[r²SCAN+rVV10] cubic CoSi2 (111)/rhombohedral Bi2Te3 (0001): shortest distance across = 2.67 Å, interface dipole = 0.732 eV
[r²SCAN+rVV10] Fm-3m Ag(110) on P-43m Cu3NbS4(110), fit 3: shortest distance across = 2.43 Å, interface dipole = -0.285 eV